DFT results

NbS2 (R-3m), -1% biaxial strain in the (0001) plane by rVV10 → atomic volume 20.1 A^3/atom